DFT results

HSE06 hybrid DFT run on hexagonal LaYSc₆ (space group P6̄m2), neutral Yᵢ, 24-site supercell finished: density of states within about 0.4 eV of the Fermi level = 1.048 states/eV per atom
DFT (PBEsol) run on ScCuGa (space group Pnma) finished: density of states within about 0.4 eV of the Fermi level = 0.586 states/eV per atom
r²SCAN+D3(BJ)-ATM run on Au7Al5 (space group C2/m), Tl substituting for Al (12-fold site), 1 in 15 finished: density of states within about 0.4 eV of the Fermi level = 0.261 states/eV per atom
DFT (PBEsol) run on tetragonal CuMn₅S₈ (space group I4̄m2), Cd_Mn (4-fold site), 1 out of 10 finished: density of states within about 0.4 eV of the Fermi level = 0.603 states/eV per atom, spin polarisation near the Fermi level = -55.05 %, net spin moment of the cell = 13.19 μB, largest spin moment on one atom = 3.370 μB
PBEsol+U run on CaTi2O4 (space group Cmcm) finished: density of states within about 0.4 eV of the Fermi level = 0.395 states/eV per atom
SOGGA11 run on tetragonal Y₂Cu₃Zn₄Al (space group P4̄m2), Pb_Al, 1 out of 4 finished: density of states within about 0.4 eV of the Fermi level = 0.538 states/eV per atom
HSE06+D3(BJ) run on 1T-TaS2 (space group P-3m1), Mo substituting for Ta, 1 in 9 (remark: doubtful: a reported test of magnetic order or of stability may not show what is said of it) finished: density of states within about 0.4 eV of the Fermi level = 0.260 states/eV per atom
HSE06 hybrid DFT run on monoclinic Ta₃Nb₂VC₆ (space group C2/m), neutral Vac_C (site 2 of 2), 36-site supercell finished: density of states within about 0.4 eV of the Fermi level = 0.305 states/eV per atom